Computed values

PbCdSSe (No. 12) by r2SCAN meta-GGA (remark: doubtful) → mean electron mass 0.23 electron masses
Mg2HgZn3Te6 (No. 156) by DFT (PBEsol) → mean electron mass 0.08 electron masses
Cs2Li2SnO4 (No. 12) by revTPSS → mean electron mass 0.41 electron masses
LaGaOSe2 (No. 57) by BEEF-vdW → mean electron mass 1.41 electron masses
AlGa4N3O3 (No. 25) by DFT (PBEsol) → mean electron mass 0.26 electron masses
RbTl2CO3F (No. 11) by r2SCAN meta-GGA → mean electron mass 0.88 electron masses
FrKCl2 (No. 166) by vdW-DF2 → mean electron mass 0.39 electron masses
Ca2NBr (R3m) by v2-sregTM → mean electron mass 0.97 electron masses
Ag2ZnSiTe4 (No. 121) by r2SCAN meta-GGA → mean electron mass 0.09 electron masses
MgInAlO4 (No. 160) by vdW-DF-C09 → mean electron mass 0.30 electron masses
LaNaOSe (No. 129) by MS1 (remark: doubtful) → mean electron mass 1.48 electron masses
Zn6TiO8 (No. 225) by DFT-LDA → mean electron mass 0.24 electron masses
sodium tetrafluorobromate (NaBrF4) (No. 82) by TASK → mean electron mass 4.05 electron masses
Ba2CdAl2O6 (No. 12) by r²SCAN+D3(BJ)-ATM → mean electron mass 0.37 electron masses
Mg3Zn3S2Te4 (No. 1) by DFT (PBEsol) → mean electron mass 0.15 electron masses
Fr2TlScCl6 (No. 225) by HSE06 hybrid DFT → mean electron mass 1.22 electron masses
Rb2CdGeSe4 (No. 121) by PBEsol+D3 → mean electron mass 0.60 electron masses
SrCdO2 (P3121) by vdW-DF3-opt2 → mean electron mass 0.37 electron masses
SnHg2ZnTe4 (No. 156) by v2-sregTM (remark: doubtful: the gap is so narrow that the bands may be inverted) → mean electron mass 0.06 electron masses
Ba2Pb2SbSe2Br (I4/mmm) by r2SCAN meta-GGA → mean electron mass 0.20 electron masses
SrCaCl4 (Cmmm) by DFT-LDA → mean electron mass 0.52 electron masses
ordered Ba1.5Sr0.5ZnPSb (No. 6) by MGGAC → mean electron mass 0.84 electron masses
Mg3ZnS3Te (Pm) by r²SCAN+rVV10 → mean electron mass 0.24 electron masses
ZrRhBi (F-43m) by r2SCAN meta-GGA → mean electron mass 1.53 electron masses
ordered In0.5Ga0.25Al0.25Sb (No. 25) by r2SCAN meta-GGA → mean electron mass 0.03 electron masses
LaScV2O8 (No. 119) by r2SCAN meta-GGA → mean electron mass 1.20 electron masses
ordered Mg0.25Hg0.25Zn0.5S (No. 160) by r²SCAN-L → mean electron mass 0.18 electron masses
InWN3 (No. 11) by rev-vdW-DF2 → mean electron mass 0.93 electron masses
Zn2GaBiO6 (No. 146) by rSCAN → mean electron mass 0.20 electron masses
K2MgGeSeS3 (No. 8) by MS-B86bl → mean electron mass 0.85 electron masses
CaGe2Te3 (Immm) by DFT (PBEsol) (remark: doubtful) → mean electron mass 0.11 electron masses
Mg2Zn4S5Te (P3) by DFT (PBEsol) → mean electron mass 0.17 electron masses